Computed values

- B20 CoGe, neutral germanium monovacancy (VGe), calculated in a cell of 32 atoms: GGA-PBEsol (remark: doubtful: the moment doesn't fit the electron count, so bands are partly filled on this k-mesh) cell spin magnetic moment 4.417 μB, maximum site-projected spin moment 0.488 μB
- 2H-SnS2, antimony substitutional on tin (SbSn), 1/9 substitution: r2SCAN+rVV10 theoretical occupied-unoccupied gap 0.000 eV
- W2NbSi6 [C2/m], (100) face, thickness t = 11.9 Å: GGA-PBEsol average DOS within approximately ±0.2 eV of the Fermi level 0.358 states/eV per atom
- Ti2Pt2AlP [R3m]: HSE theoretical largest energy gap near the Fermi level 1.417 eV, theoretical occupied-unoccupied gap 1.417 eV
- Mg4Zn3O7 [Cm], neutral Zn vacancy (site 3 of 3), 28-atom cell: PBE+D3(BJ) cell spin magnetic moment 2 μB, maximum site-projected spin moment 0.326 μB
- VTa2C3 [P-3m1]: GGA-PBE c33 527.9 GPa, c44 234.4 GPa
- PtSeTe [P3m1], free-standing 2D crystal, 3-layer stack: PBE+D3(BJ) average DOS within approximately ±0.2 eV of the Fermi level 0.300 states/eV per atom
- ordered Si0.5Ge0.5 [Imm2], (110) face, 3.4 Å layer with hydrogen surface passivation: r²SCAN EA 3.00 eV